Simulation summary

formula; system; functional; remark; ionisation energy (mean of both faces) [eV]; mean of the top- and bottom-surface EAs [eV]; theoretical electronic band gap (counting any surface states) [eV]
vacuum-separated ZrO2 (010) slab containing 6 cation planes and constructed from the non-centrosymmetric orthorhombic structure (space group Pca2_1); polar axis c, with 1 × (O replaced by 2 F) on each face per 27 Å² cell; HSE06 on r2SCAN+rVV10 geometries; "not checked against measurements; the k-mesh can miss a band edge"; 9.74; 4.14; 5.60
a free-standing (011) film of 12 cation layers cut from antipolar orthorhombic (Pbca) HfO2; indexed on a 10.0 × 5.2 × 5.0 Å cell, bare; one-shot HSE06 on r2SCAN+rVV10 orbitals and geometries; "not checked against measurements; the k-mesh can miss a band edge"; 7.46; 1.67; 5.79